NaAlP2S6 in Fdd2 by DFT-r2SCAN => E(VB) − E(VB−1) 0.00 eV
C4H12O3Si in P21/c by r²SCAN+rVV10 => E(VB) − E(VB−1) 0.00 eV
Mg3SeS2 in Immm by DFT-r2SCAN => E(VB) − E(VB−1) 0.07 eV
C18H38N4O8 in P-1 by r²SCAN+rVV10 => E(VB) − E(VB−1) 0.00 eV
orthorhombic antimony selenide by r²SCAN+rVV10 => E(VB) − E(VB−1) 0.04 eV
NaCu2SbCl6 in R-3 by r²SCAN+rVV10 => E(VB) − E(VB−1) 0.00 eV
Ba3HfSn2O9 in P-3m1 by DFT-r2SCAN => E(VB) − E(VB−1) 0.00 eV
AuPO4 in C2/c by DFT-r2SCAN => E(VB) − E(VB−1) 0.12 eV
C18H8B2N4S4 in P-1 by r²SCAN+rVV10 => E(VB) − E(VB−1) 0.04 eV
ordered Rb0.5Na0.5YF4 in Pmmm by DFT-r2SCAN => E(VB) − E(VB−1) 0.14 eV
ReO3-type uranium trioxide by DFT-r2SCAN => E(VB) − E(VB−1) 0.00 eV
Ca2Mg5Si8O22F2 in C2/m by DFT-r2SCAN => E(VB) − E(VB−1) 0.05 eV
K2SrVB5O12 in P21 by DFT-r2SCAN => E(VB) − E(VB−1) 0.00 eV
C26H26N2O3S in P1 by r²SCAN+rVV10 => E(VB) − E(VB−1) 0.80 eV
Hg4SiS6 in Cc by DFT-r2SCAN => E(VB) − E(VB−1) 0.00 eV
KBaNbSe4 in P21/m by r²SCAN+rVV10 => E(VB) − E(VB−1) 0.01 eV
Er3B5O12 in Pmna by DFT-r2SCAN => E(VB) − E(VB−1) 0.00 eV
Cu2ZnF8 in P21/c by DFT-r2SCAN => E(VB) − E(VB−1) 0.00 eV
Sr3US6 in R-3c by r²SCAN+rVV10 => E(VB) − E(VB−1) 0.08 eV
K3Sr2PaS6 in C2/m by r²SCAN+rVV10 => E(VB) − E(VB−1) 0.14 eV
Tl2POF5 in I4mm by r²SCAN+rVV10 => E(VB) − E(VB−1) 0.07 eV
ordered GaSb0.75As0.25 in I-42m by r²SCAN+rVV10 => E(VB) − E(VB−1) 0.00 eV
K2TiAt6 in Fm-3m by r²SCAN+rVV10 => E(VB) − E(VB−1) 0.00 eV
ordered Rb0.5K0.375Li0.125Br in R-3m by r²SCAN+rVV10 => E(VB) − E(VB−1) 0.00 eV